{"compound": "amorphous indium zinc oxide with an atomic In:Zn ratio of 5:1", "system": "In atom (bonded to 6 O at 2.07 to 2.39 Å) (the lower in coupling of 2 such), melt-quench model no. 3, without defects", "method": "LAK on r2SCAN geometries", "remark": "such values missed their lab check, which had only other elements; a learned potential made the glass", "nuclear quadrupole interaction constant C_Q(¹¹⁵In) [MHz]": -294}
{"compound": "a-InGaZnO (In:Ga:Zn = 3:2:1)", "system": "In atom (bonded to 6 O at 2.09 to 2.44 Å), melt-quench model no. 4, without defects", "method": "r2SCAN with semicore states", "remark": "such values missed their lab check, which had only other elements; a learned potential made the glass", "nuclear quadrupole interaction constant C_Q(¹¹⁵In) [MHz]": -191}
{"compound": "amorphous indium zinc oxide with an atomic In:Zn ratio of 2:1", "system": "In atom (with a share of the trapped electrons; neighbours O at 2.09, 2.16, 2.25 and 2.28 Å; nearest metal In at 2.84 Å; 1.96 Å from the defect) at an O vacancy (charge 0; the missing O was bonded to 4 In; nearest metals In at 1.4 Å, In at 2.0 Å, In at 2.4 Å, In at 2.8 Å and Zn at 3.7 Å)", "method": "r2SCAN", "remark": "such values missed their lab check, which had only other elements; a learned potential made the glass", "nuclear quadrupole interaction constant C_Q(¹¹⁵In) [MHz]": -272, "asymmetry ηQ of the quadrupole coupling tensor": 0.14}
{"compound": "non-crystalline In2O3", "system": "In atom (bonded to 5 O; 3.11 Å from the defect) at an O vacancy holding one H (charge +1; as H on metal; the missing O was bonded to 3 In; nearest metals In at 2.1 Å, In at 2.2 Å, In at 2.3 Å, In at 3.1 Å and In at 3.2 Å)", "method": "LAK on r2SCAN geometries", "remark": "such values missed their lab check, which had only other elements; a learned potential made the glass", "nuclear quadrupole interaction constant C_Q(¹¹⁵In) [MHz]": -271}
{"compound": "amorphous indium gallium oxide with an atomic In:Ga ratio of 3:1", "system": "In atom (bonded to 5 O; 2.92 Å from the defect) at interstitial H (charge -1; as a hydroxyl; nearest metals In at 2.3 Å, In at 2.4 Å, In at 2.7 Å, In at 2.9 Å and In at 2.9 Å)", "method": "HSE06 on r2SCAN geometries", "remark": "such values missed their lab check, which had only other elements; a learned potential made the glass; metals trap two of the electrons, and in HSE06 such forms are almost never as stable as charge +1", "nuclear quadrupole interaction constant C_Q(¹¹⁵In) [MHz]": 211}
{"compound": "amorphous In-Ga oxide (In:Ga = 2:1)", "system": "In atom (bonded to 6 O; 2.85 Å from the defect) at interstitial H (charge +1; as a hydroxyl; nearest metals In at 2.5 Å, Ga at 2.6 Å, In at 2.6 Å, Ga at 2.8 Å and In at 2.8 Å)", "method": "HSE06 on r2SCAN geometries", "remark": "such values missed their lab check, which had only other elements; a learned potential made the glass; the sign means little, as η is near 1", "nuclear quadrupole interaction constant C_Q(¹¹⁵In) [MHz]": -241}
{"compound": "a-InGaZnO (In:Ga:Zn = 3:1:1)", "system": "In atom (neighbours O at 2.02, 2.02, 2.13 and 2.17 Å; nearest metal Zn at 3.23 Å; 2.23 Å from the defect) at an O vacancy (charge +2; the missing O was bonded to 2 In and 2 Zn; nearest metals Zn at 2.1 Å, In at 2.2 Å, In at 2.4 Å, Zn at 3.1 Å and In at 3.8 Å)", "method": "r2SCAN", "remark": "such values missed their lab check, which had only other elements; a learned potential made the glass", "nuclear quadrupole interaction constant C_Q(¹¹⁵In) [MHz]": -351, "asymmetry ηQ of the quadrupole coupling tensor": 0.71}